Simulation summary

With DFT (PBE), we obtain for AgO2 (P42/mnm, #136) a magnetic moment of 0.0 μB per atom.
Calculations on MgZrPd2 (Fm-3m, #225) with r2SCAN meta-GGA yield a formation energy of -0.7 eV per atom.